| compound | space group | case | method | remark | conduction-band effective mass [m_e] |
|---|---|---|---|---|---|
| Ge4N4OS | Cm | - | r2SCAN | - | 0.29 |
| tetragonal ordered SrHf$_{0.5}$Ti$_{0.5}$O$_3$ | P4/mmm | - | PBE | - | 0.64 |
| hexagonal GaI$_3$O$_9$ | P6$_3$ | +3.6% biaxial strain in (0001), no Poisson relaxation | PBE | - | 1.36 |
| trigonal Na$_2$SeO$_3$ | P321 | - | LDA | - | 1.15 |
| monoclinic LuAlSi$_2$O$_7$ | C2/c | at the lattice parameters of LuScSi$_2$O$_7$ | mBJ | - | 0.49 |
| Sr2MgWO6 | P4/mcc | - | PBEsol | doubtful | 1.37 |
| orthorhombic ordered YTa$_{0.5}$Nb$_{0.5}$O$_4$ | C222 | uniaxially strained by -1.2% along [001] | PBE | doubtful | 0.50 |
| monoclinic YSc$_3$InN$_5$ | Cm | - | LDA | - | 0.37 |
| monoclinic In$_3$Ga$_3$S$_2$Se$_4$ | Cm | uniaxially strained by -3% along [100] | rev-vdW-DF2 | - | 0.08 |
| In2GaAl3N6 | Cm | +0.75% biaxial strain in the (001) plane | PBE | - | 0.18 |
| WMoS4 | P-6m2 | +5.4% shear strain between [1-100] and [0001] | PBE+D3(BJ) | doubtful | 0.55 |
| SnBrI | - | ultrathin sheet | PW91 | - | 0.30 |
| tetragonal ordered CaCl$_{0.4}$Br$_{1.6}$ | P4/n | - | PBE | doubtful | 1.18 |
| orthorhombic ordered W$_{0.25}$Mo$_{0.75}$Se$_2$ | Pmm2 | - | optB88-vdW | doubtful | 0.87 |
| 2H-MoTe$_2$ | - | uniaxially strained by +2.4% along [1$\bar{1}$00] | LDA | doubtful | 0.46 |
| orthorhombic Ge$_2$Si | Imma | sheared by +1.5% between the [001] and [100] axes | r2SCAN | - | 0.22 |